Simulation summary

Co in #225, C adatom on the (111) surface, unreconstructed, B step (close-packed, triangular microfacet), vicinal (332), terrace width 11.3 Å, 1 C per 7.3 Å of step, C at the step bonded to 1 terrace, 1 step-edge and 2 step-foot Co | r²SCAN+rVV10 on rescaled PBEsol geometries | magnetic moment of C 0.2 μB